First-principles data

Task: estimate the r2SCAN+rVV10 result for the antipolar Pbca phase of ZrO2 with 3.12% of the cations replaced by Y, another 3.12% by Gd and 1.56% of the O atoms removed for charge compensation (zero external stress, random alloy modelled by one Zr30YGdO63 SQS).
Answer: mean Bader charge of Y 2.25 e, mean Bader charge of Zr 2.69 e, mean Bader charge of Gd 2.18 e and mean Bader charge of O -1.35 e